- ZrCs2Br3Cl3 (space group P1): HSE06 hybrid DFT (remark: doubtful: it includes the strain energy of another functional's geometry) energy of mixing ΔE_mix (reference states: Cs2ZrCl6 and Cs2ZrBr6, both in space group P-3m1) 2.949 meV atom⁻¹